formula  space group  system  theory  remark  result
kotulskite (palladium monotelluride)  -  +1.12% [0001]/[11̄00] shear strain  PET-MAD-S 1.6 (machine-learned potential)  -  E(ε) − E(0) 0.131 meV per atom; tangential stress 0.146 GPa
Hf₃Br₂Cl₄  P3m1  (0001) plane strained biaxially by -2.25%, remaining dimensions unchanged  r2SCAN+D3(BJ)  doubtful: two programs disagree under rev-vdW-DF2  E(ε) − E(0) 14.46 meV per atom
LiNbO3-type zinc metatitanate  R3c  +3.6% [0001] uniaxial strain  rigid-ion Morse (force field)  -  E(ε) − E(0) 12.10 meV per atom; uniaxial stress σ (positive in tension) 10.73 GPa
In₄ZnP₄Se  R3m  (0001) plane strained biaxially by +2.4%, remaining dimensions unchanged  HSE  -  E(ε) − E(0) 14.11 meV per atom; average in-plane normal stress (+ tensile, − compressive) 3.570 GPa
ZnPb₅Se₆  C2/m  +3% [001] uniaxial strain  GGA-PBEsol  -  E(ε) − E(0) 3.802 meV per atom; uniaxial stress σ (positive in tension) 1.557 GPa
Al₂Ga₃InAs₂Sb₄  P1  -1% [010] uniaxial strain  MACE-MPA-0 (machine-learned potential)  -  E(ε) − E(0) 0.624 meV per atom; uniaxial stress σ (positive in tension) -0.695 GPa
Cu4ZnCdAl2Te8  Amm2  +1% biaxial strain in the (001) plane  SevenNet-0 (machine-learned potential)  -  E(ε) − E(0) 0.582 meV per atom; average in-plane normal stress (+ tensile, − compressive) 0.329 GPa
YNi2Ga  P63/mmc  -3% biaxial strain in the (0001) plane  PET-OMat-S (machine-learned potential)  -  E(ε) − E(0) 23.23 meV per atom; average in-plane normal stress (+ tensile, − compressive) -7.762 GPa